compound	symmetry	theory	result
orthorhombic Ga3La2C	#44	DFT-HSE06	lowest zone-center optical phonon frequency (negative if imaginary) -87.77 cm-1
trigonal TiHf2S6	#164	DFT (LDA)	calculated Eg 0.33 eV